DFT results

Formula & Space group & System & Functional & Remark & Result \\
\hline
Ni diffusion along the Σ3 (111)[1-10] symmetric tilt grain boundary in bcc W & - & - & r2SCAN & this method missed its lab check & segregation energy from its most stable site in bulk W (negative if bound) -2.06 eV \\
gaseous MoCl2(OH)⁺ & - & triplet, cation of: dichloro(hydroxo)molybdenum & ωB97X-D3(BJ) & - & Mo-Cl distance (center to ligand) 2.172 Å; Mo-O distance 1.763 Å; Cl-Mo-Cl angle 111 degrees; smallest Cl-Mo-O angle 121 degrees; largest Cl-Mo-O angle 128 degrees \\
CaBe2Ge2-type LaPt$_2$Ge$_2$ & - & r2SCAN-relaxed structure & r2SCAN & - & mean Fermi velocity 5.70 ×10⁵ m/s \\
Heusler Cu$_2$TiAl & - & r2SCAN-relaxed structure & PBEsol & - & mean Fermi velocity 5.16 ×10⁵ m/s \\
am-Ga$_2$O$_3$ & - & Ga atom (neighbours O at 1.87, 1.91, 1.96, 1.97 and 1.99 Å; nearest metal Ga at 2.87 Å; 6.83 Å from the defect) at an O vacancy holding two H (charge +1; as one H on metal and a hydroxyl; the missing O was bonded to 3 Ga; nearest metals Ga at 2.0 Å, Ga at 2.2 Å, Ga at 2.6 Å, Ga at 2.7 Å and Ga at 2.9 Å) & r2SCAN & a learned potential made the glass; this form is never the stable one in HSE06 & net s spin on the atom (in its PAW sphere) 0.004 electrons; net p spin on the atom (in its PAW sphere) 0.002 electrons; net d spin on the atom (in its PAW sphere) 0.001 electrons \\
clean Mo(110) & - & Hf atom (bonded to 4 O, and to Mo of the surface) of intact adsorbed Hf(OMe)4, areal coverage of 0.89 per square nanometer & r2SCAN+rVV10 & - & shortest bond length Hf-O 1.92 Å; longest bond length Hf-O 2.12 Å; bond length Hf-Mo (to the surface) 2.78 Å; height above the adsorbate-free surface's top heavy atom 2.4 Å \\
indium gallium zinc oxide (InGaZnO$_4$) & P2/m & F-Al pair (F$_\text{i}$–Al$_\text{Ga}$), Ga and Zn ordered in rows, charge 0, spin 1/2, about C1 symmetry, nucleus: Ga with 4 O at 1.83 to 1.87 Å, 1.83 Å from the atom with the most spin & HSE06 & the isotropic part lacks core polarization & principal ⁶⁹Ga hyperfine value (smallest in size) -84.1 MHz; principal ⁶⁹Ga hyperfine value (middle in size) -86.4 MHz; principal ⁶⁹Ga hyperfine value (largest in size) -88.9 MHz \\
indium mononitride (InN) & - & In-site Ta (TaIn) & HSE06 + a hydrogenic model with r2SCAN's band mass & an unsure finite-size correction; spin-orbit coupling matters here, and is left out; less sure for a partly filled d or f shell; this method missed its lab check & transition level above valence band (+2/+1) 0.66 eV; transition level below conduction band (+2/+1) 0.02 eV; transition level above valence band (+1/0) 0.68 eV; transition level below conduction band (+1/0) 0.00 eV \\
gas-phase dissociative ionization e⁻ + SiF3(OtBu) → SiF2(OtBu) + F⁺ + 2 e⁻ & - & - & r2SCAN-D4//ωB97X-D3(BJ) & not checked against measurements & thermochemical threshold energy at 0 K 24.40 eV \\
amorphous SiO2 with 4.1 OH per nm² & - & reaction O-H* + Mo(C6H6)2 → O-Mo(C6H6)(C6H6·H)*, 1.45 nm² cell & r2SCAN+rVV10 & this method missed its lab check on barriers; a lower path may exist; a structure isn't fully relaxed; one patch of a glass that a learned potential made; the slab has a lower form & transition-state energy (relative to the separated reactants) 0.00 eV \\
Al(C2H5)3 adsorbed on Al-terminated RuAl(100) precovered with 2.5 acac per nm² & - & 1.61 nm² cell, acac: acetylacetonate & RPBE//rev-vdW-DF2 & the same calculation in rev-vdW-DF2 missed its lab check on clean surfaces; the clean surface's cell may differ in width & change in adsorption energy from the clean surface (positive if weaker) 1.79 eV \\
pseudomorphic Pd film on Rh(100) & - & 2 ML & r2SCAN+rVV10 & - & work function 5.17 eV; shortest distance from the first layer to substrate Rh 2.72 Å; Bader charge per atom of the first layer -0.01 e; magnitude of the top layer's Hirshfeld spin moment per atom 0.00 μB; top layer's d-band centre relative to the Fermi level -1.85 eV \\